Calculated properties

formula, space group, theory, calculated electronic band gap [eV]
trigonal Li4CaMgO4, "P-3m1, No. 164", r²SCAN, 5.18
monoclinic Na2Fe2Se3S, "C2, No. 5", r2SCAN+rVV10, 1.01
rhombohedral Rb2CuInBr6, "R3, No. 146", HSEsol, 2.24
tetragonal LiF·2H2O, "P41212, No. 92", r2SCAN+rVV10, 6.46
rhombohedral CsLaCdTe3, "R3m, No. 160", r²SCAN, 1.70
trigonal SrMg2Br6, "P-31m, No. 162", r2SCAN+rVV10, 4.97
monoclinic Ca3Mn2B10, "P2/m, No. 10", HSE, 0.00
rhombohedral Li5Ca2Zr3N7, "R3m, No. 160", HSE, 1.26
K2AgVS4, Fddd, r2SCAN+rVV10, 1.52
rhombohedral TiMn2, "R-3m, No. 166", r²SCAN, 0.00
orthorhombic sodium dihydrogen phosphide (NaPH2), "Fddd, No. 70", HSE, 3.39
EuBeO2, Cmce, GGA-PBE, 0.38
filled skutterudite ThFe4P12, -, HSE, 1.08
cubic Cs2LaInCl6, "Fm-3m, No. 225", HSE, 4.02
cubic ScTi3O6, "I213, No. 199", r2SCAN+U+rVV10, 0.81
monoclinic BiSbI2, "C2/m, No. 12", HSE, 1.25